Computed values

| Compound | Space group | Functional | Remark | Magnetic moment [μB per atom] |
|---|---|---|---|---|
| tetragonal B2AsP | I-42d | r2SCANh | - | 0.00 |
| RbNi2S2 | I4/mmm | DFT (r2SCAN) | the magnetic order is undecided | 0.58 |